First-principles data

compound  symmetry  system  functional  formation energy of a neutral Pt vacancy including the random phase approximation correction [eV]
tetragonal protactinium platinum silicide (PaPt5Si)  P4/mmm  neutral Pt-site vacancy  r²SCAN with the RPA's correction  1.72